Calculated properties

- 2×1-reconstructed (100) face of silicon with each row consisting of identically oriented OH–Si–Si–H dimers, band of the O-H stretch of OH bonded to Hf and Si (one mode per cell) at the reacting site after the step O-H* + HfCl4 → O-HfCl3* + HCl, 1.2 nm² supercell: PBEsol (remark: not checked against measurements; the product may have lower forms) infrared intensity per cell for polarization perpendicular to the surface 75 km/mol
- α-cristobalite SiO2(101) with 4.9 Si-CH3 per nm², band of the antisymmetric C-H stretch of CH3 bonded to Si (16 modes per cell), 1.6 nm² supercell: PBEsol (remark: not checked against measurements; rough, from few k-points) I<sub>IR</sub> per cell (in-plane, x + y) 83 km/mol